DFT results

* Ca-Sc-Pt compound Ca2ScPt2 (C2/c): r2SCAN average atomic basin volume of calcium from Bader analysis 15.3 Å³, average atomic basin volume of scandium from Bader analysis 14.5 Å³, average atomic basin volume of platinum from Bader analysis 37.8 Å³
* Ti4RhN2 (Cmcm): r2SCAN average atomic basin volume of titanium from Bader analysis 9.7 Å³, average atomic basin volume of rhodium from Bader analysis 23.3 Å³, average atomic basin volume of nitrogen from Bader analysis 11.8 Å³
* AsP2BrO8 (C2/m): r2SCAN average atomic basin volume of arsenic from Bader analysis 5.4 Å³, average atomic basin volume of phosphorus from Bader analysis 2.9 Å³, average atomic basin volume of bromine from Bader analysis 31.0 Å³, average atomic basin volume of oxygen from Bader analysis 14.5 Å³
* potassium lithium magnesium sulfide KLiMgS2 (C2/m): r2SCAN average atomic basin volume of potassium from Bader analysis 22.9 Å³, average atomic basin volume of lithium from Bader analysis 3.4 Å³, average atomic basin volume of magnesium from Bader analysis 6.3 Å³, average atomic basin volume of sulfur from Bader analysis 41.2 Å³
* low-temperature Ag7PS6 argyrodite: r2SCAN average atomic basin volume of silver from Bader analysis 19.6 Å³, average atomic basin volume of phosphorus from Bader analysis 10.5 Å³, average atomic basin volume of sulfur from Bader analysis 22.7 Å³
* arsenolite (As4O6) (Fd-3m): r²SCAN+rVV10 average atomic basin volume of arsenic from Bader analysis 18.9 Å³, average atomic basin volume of oxygen from Bader analysis 13.8 Å³
* Y4Sb2Te (I-42d): r²SCAN+rVV10 average atomic basin volume of yttrium from Bader analysis 18.1 Å³, average atomic basin volume of antimony from Bader analysis 40.2 Å³, average atomic basin volume of tellurium from Bader analysis 38.6 Å³
* Zr-Fe-Ag compound Zr4FeAg (P4/mcc): r2SCAN average atomic basin volume of zirconium from Bader analysis 19.2 Å³, average atomic basin volume of iron from Bader analysis 20.5 Å³, average atomic basin volume of silver from Bader analysis 23.8 Å³